Simulation summary

Task: estimate the RPBE on rescaled r2SCAN geometries result for a suspended (111)-oriented film, 3.11 nm in thickness, of Ir (iridium) (No. 225) (14 atomic layers thick, top surface covered by an ordered fluorine overlayer at 7.8 atoms nm⁻²) (remark: not checked against measurements).
Answer: adsorption energy per F atom relative to ½ F2 (negative = bound, no ZPE) -2.13 eV